First-principles data

RPBE ΔSCF on r2SCAN+rVV10 geometries predicts that a surface Co atom (bonded to H and 9 Co, and to C of the adsorbate; 0.1 Å above the adsorbate-free surface's top heavy atom) beside reacted Pt(MeCp)Me3 (split into C7H10Pt (on Co) and 2 × CH3 (on Co)) on bare Co(0001) slab (coverage = 1.19/nm2) (remark: its lab check passed, but had no case like this; its calibration, in a metal, may not carry over; other products may be lower; about the mean of a spin-split line) has a core-level Co 2p3/2 binding energy (from the Fermi level, calibrated to one measured line) of 778.19 eV.